Computed values

compound; space group; system; method; remark; result
zinc tungsten nitride (ZnWN2); P63mc, hexagonal; valence-band holes; r2SCAN + SOC; The undoped crystal's own electrons and holes change the coefficient by 10 μV/K or more up to 10¹⁹ per cm³ at 300 K, up to 10²⁰ at 600 K and up to 10²⁰ at 900 K, and the second set's often at heavier doping and lower temperature too. Those values, of which some even have their sign reversed, hang on the overlap, and on giving electrons and holes the same relaxation time. r2SCAN can close a real gap. HSE06 gives these bands a gap of 0.35 eV; "thermoelectric power (TEP) at 300 K with doping of 1e+18 per cubic centimetre -60 uV/K; thermoelectric power (TEP) at 300 K with doping of 1e+19 per cubic centimetre -41 uV/K; thermoelectric power (TEP) at 300 K with doping of 1e+20 per cubic centimetre 59 uV/K"
sodium calcium ruthenium oxide (NaCa3RuO6); R-3c, rhombohedral; at 600 K; r2SCAN meta-GGA; -; "intragrain lattice thermal conductivity along a for a grain size of 100 nm 2.2 W/m·K; grain-interior phonon thermal conductivity parallel to b at 100 nm grain size 2.2 W/m·K; intragrain lattice thermal conductivity along c for a grain size of 100 nm 2.6 W/m·K"